First-principles data

compound & case & method & remark & result \\
\hline
hydroxylated alpha-Al$_{2}$O$_{3}$ (0001) carrying 15.3 × 10¹⁴ bridging OH/cm² & band of the bend of OH bonded to two Al and Hf (the higher in wavenumber of 2 such; one mode per cell) at the reacting site after the step O-H* + HfI4 → O-HfI3* + HI, 1.4 nm² cell & GGA-PBEsol & not checked against measurements; the product may have lower forms; rough, from few k-points & infrared intensity (per cell, summed over both in-plane directions) 180 km/mol \\
α-cristobalite SiO$_{2}$(101) slab bearing 4.9 single silanols (≡Si-OH) per square nanometer of surface & band of the antisymmetric Si-H stretch of SiH2 bonded to I and O (one mode per cell) at the reacting site before the step O-SiH2I* + H2O → O-SiH2(OH)* + HI (earlier: SiH2I2 binds at O-H and loses I as HI), 1.6 nm² cell & GGA-PBEsol & not checked against measurements & infrared intensity (per cell, field normal to the surface) 10 km/mol \\
β-phase Si$_{3}$N$_{4}$ (0001) surface with areal densities of 6.0 NH$_{2}$/nm² and 6.0 NH/nm² & band of the twist of NH2 bonded to Hf and Si (mixed with the wag of NH2 bonded to Hf and Si; the higher in wavenumber of 2 such; one mode per cell) at the reacting site after the step N-HfCl3* + NH3 → N-HfCl2(NH2)* + HCl (earlier: HfCl4 binds at N-H and loses Cl as HCl), 1.5 nm² cell & rev-vdW-DF2 & not checked against measurements; the product may have lower forms & infrared intensity (per cell, field normal to the surface) 18 km/mol \\
Si(110) covered with hydrogen except at the reacting site & band of the symmetric Ge-H stretch of GeH3 bonded to Si (one mode per cell) at the reacting site before the step GeH3* → GeH* + H2(g) (at two bonded surface atoms (Si-GeH3 and Si-H)), 1.3 nm² cell & GGA-PBEsol & not checked against measurements & infrared intensity (per cell, field normal to the surface) 39 km/mol \\
Ge(100)-(2×1):H with one H bonded to each Ge of every dimer & band of the symmetric C-H stretch of CH3 bonded to Si (3 modes per cell) at the reacting site after the step Ge-H* + SiMe3(NMe2) → Ge-SiMe3* + HNMe2, 1.3 nm² cell & GGA-PBEsol & not checked against measurements; the product may have lower forms; rough, from few k-points & infrared intensity (per cell, summed over both in-plane directions) 6.1 km/mol \\
hydroxylated monoclinic HfO$_{2}$($\bar{1}$11) with terminal and bridging OH densities of 2.3 and 2.3 nm⁻² respectively & band of the O-H stretch of OH bonded to two Hf (the higher in wavenumber of 2 such; one mode per cell) at the reacting site after the step O-HfCl3* + H2O → O-HfCl2(OH)* + HCl (earlier: HfCl4 binds at O-H and loses Cl as HCl), 1.3 nm² cell & GGA-PBEsol & not checked against measurements; the product may have lower forms; rough, from few k-points & infrared intensity (per cell, summed over both in-plane directions) 230 km/mol \\
Ru(0001), with a quarter layer of O in hcp hollows (2×2) & band of the symmetric Ru-O stretch of O bonded to three Ru (mixed with the motion of the slab's own bonds; 4 modes per cell), 1.0 nm² cell & r2SCAN+rVV10 & not checked against measurements & infrared intensity (per cell, field normal to the surface) 15 km/mol \\
(0001) face of 4H-SiC with each surface silicon capped by a single hydrogen atom & band of the Si-H stretch of SiH bonded to three C (5 modes per cell) at the reacting site before the step Si-H* + HfCl4 → Si-HfCl3* + HCl, 1.0 nm² cell & GGA-PBEsol & not checked against measurements & infrared intensity (per cell, field normal to the surface) 62 km/mol \\